LDA predicts that the (010) LiSrSb surface (Pnma) (film 7.1 angstroms in thickness) has a surface energy σ of 0.78 J/m².
r²SCAN gives TiGeSi2O8 (C2) (remark: doubtful) an electron effective mass m* of 5.91 m_0.